{"formula": "TlYP₂Se₆", "sg": "P2₁", "case": "neutral P-on-Se antisite (site 6 of 6), 40-atom supercell, elemental reference states", "xc": "DFT-HSE06", "remark": "doubtful: it includes the strain energy of another functional's geometry", "defect formation enthalpy ΔHf [eV]": 2.31}
{"formula": "titanium molybdenum telluride TiMo₃Te₈", "sg": "Pmm2", "case": "neutral Mo-on-Te antisite (site 4 of 4), 24-atom supercell, elemental reference states", "xc": "r2SCAN+rVV10", "defect formation enthalpy ΔHf [eV]": 4.21}
{"formula": "AlGa₆As₄Sb₃", "sg": "P1", "case": "neutral Ga-on-Sb antisite (site 3 of 3), 28-atom supercell, elemental reference states", "xc": "SevenNet-l3i5+D3(BJ) (machine-learned potential)", "defect formation enthalpy ΔHf [eV]": 0.65}
{"formula": "intermetallic TiNbWAl₉", "sg": "Cm", "case": "neutral vacant Al site (next to 8 Al, 3 Nb and 1 Ti), 36-atom supercell, elemental reference states", "xc": "DFT-HSE06", "remark": "doubtful: it includes the strain energy of another functional's geometry", "defect formation enthalpy ΔHf [eV]": 2.79}
{"formula": "lanthanum manganese platinum arsenide La₂MnPt₃As₄", "sg": "P4̄m2", "case": "neutral vacant La site, 30-atom supercell, elemental reference states", "xc": "PET-OMat-S (machine-learned potential)", "remark": "not the ground state", "defect formation enthalpy ΔHf [eV]": 3.57}
{"formula": "Ni₃PdTiZr₂As₄", "sg": "P1", "case": "neutral vacant As site (9-fold site), 33-atom supercell, elemental reference states", "xc": "DFT-HSE06", "remark": "doubtful: it includes the strain energy of another functional's geometry", "defect formation enthalpy ΔHf [eV]": 3.83}
{"formula": "intermetallic Ba₅Pd₂Bi", "sg": "Fmmm", "case": "neutral Pd self-interstitial, 32-atom supercell, elemental reference states", "xc": "DFT-HSE06", "remark": "doubtful: it includes the strain energy of another functional's geometry", "defect formation enthalpy ΔHf [eV]": -0.28}
{"formula": "intermetallic ScPd₉Ag₂", "sg": "P4/mmm", "case": "neutral Sc-on-Pd antisite (site 3 of 4), 24-atom supercell, elemental reference states", "xc": "DFT-r2SCAN", "defect formation enthalpy ΔHf [eV]": -2.63}
{"formula": "rubidium platinum sulfide Rb₂Pt₃S₄", "sg": "Fmmm", "case": "neutral H interstitial, 36-atom supercell, elemental reference states", "xc": "DFT-r2SCAN", "defect formation enthalpy ΔHf [eV]": 1.56}
{"formula": "Zn5SSe2Te2", "sg": "Cm", "case": "neutral Zn vacancy (next to 1 Se and 3 Te), 30-atom cell, from the pure elements", "xc": "SevenNet-0 (machine-learned potential)", "defect formation enthalpy ΔHf [eV]": 1.53}
{"formula": "Mo2SSeTe2", "sg": "Pm", "case": "neutral Cu interstitial, 36-atom cell, from the pure elements", "xc": "r2SCAN+rVV10", "defect formation enthalpy ΔHf [eV]": 1.22}
{"formula": "Zn₃MgSi₂O₈", "sg": "Imm2", "case": "neutral vacant O site (next to 1 Mg, 2 Si and 1 Zn), 28-atom supercell, elemental reference states", "xc": "r2SCAN+rVV10", "defect formation enthalpy ΔHf [eV]": 6.22}
{"formula": "niobium molybdenum ruthenium nitride NbMo₂RuN₄", "sg": "P3m1", "case": "neutral Ru-on-Mo antisite (site 2 of 2), 32-atom supercell, elemental reference states", "xc": "SG4", "defect formation enthalpy ΔHf [eV]": 1.97}
{"formula": "calcium niobium nitride Ca₂NbN₃", "sg": "Cmc2₁", "case": "neutral H interstitial, 36-atom supercell, elemental reference states", "xc": "DFT-r2SCAN", "defect formation enthalpy ΔHf [eV]": 1.52}
{"formula": "Ti5TaSb2", "sg": "P-4m2", "case": "neutral Sb vacancy, 32-atom cell, from the pure elements", "xc": "r2SCAN+SOC", "remark": "doubtful: it includes the strain energy of another functional's geometry", "defect formation enthalpy ΔHf [eV]": 4.49}
{"formula": "lanthanum platinum tin silicide La₂Pt₃SnSi₄", "sg": "P4̄m2", "case": "neutral Pt-on-Si antisite (site 2 of 3), 30-atom supercell, elemental reference states", "xc": "MACE-MPA-0 (machine-learned potential)", "defect formation enthalpy ΔHf [eV]": 0.92}
{"formula": "Pd2AgSe4", "sg": "Fd-3m", "case": "neutral Ag-on-Se antisite, 56-atom cell, from the pure elements", "xc": "SCAN+rVV10", "remark": "doubtful: it includes the strain energy of another functional's geometry", "defect formation enthalpy ΔHf [eV]": 1.21}
{"formula": "InAl5P2As4", "sg": "Pm", "case": "neutral As vacancy (site 2 of 4), 24-atom cell, from the pure elements", "xc": "MS2", "remark": "doubtful: it includes the strain energy of another functional's geometry", "defect formation enthalpy ΔHf [eV]": 2.86}
{"formula": "Pb₃SSe₂", "sg": "P1̄", "case": "neutral Pb self-interstitial, 24-atom supercell, elemental reference states", "xc": "PET-OMat-S (machine-learned potential)", "defect formation enthalpy ΔHf [eV]": 2.48}
{"formula": "Li2LaYTe4", "sg": "P2/m", "case": "neutral Li-on-Y antisite, 32-atom cell, from the pure elements", "xc": "DFT-r2SCAN", "defect formation enthalpy ΔHf [eV]": 4.34}
{"formula": "NiAl8", "sg": "I4/mmm", "case": "neutral Al vacancy (next to 10 Al and 2 Ni), 27-atom cell, Ni-rich", "xc": "DFT-r2SCAN", "remark": "doubtful", "defect formation enthalpy ΔHf [eV]": 0.62}
{"formula": "strontium tantalum titanium oxide Sr₃Ta₂TiO₉", "sg": "P3̄m1", "case": "neutral vacant Sr site (site 2 of 2), 30-atom supercell, elemental reference states", "xc": "DFT-HSE06", "remark": "doubtful: it includes the strain energy of another functional's geometry", "defect formation enthalpy ΔHf [eV]": 1.65}
{"formula": "intermetallic LaPtNi₂", "sg": "C2/m", "case": "neutral vacant La site (16-fold site), 36-atom supercell, elemental reference states", "xc": "r2SCAN+rVV10", "remark": "doubtful: it includes the strain energy of another functional's geometry", "defect formation enthalpy ΔHf [eV]": 2.23}
{"formula": "intermetallic V₆RuPd", "sg": "Pm3̄", "case": "neutral vacant Ru site, 32-atom supercell, elemental reference states", "xc": "DFT (LDA)", "remark": "doubtful: it includes the strain energy of another functional's geometry", "defect formation enthalpy ΔHf [eV]": 4.63}